DFT results

Within ωB97X-D3(BJ), gaseous BF3(SMe2)⁺ (doublet, in loosely held pieces, cation of: (dimethyl sulfide)trifluoroboron) is found to have a smallest B–F separation of 1.306 Å and a distance between B and S of 4.286 Å.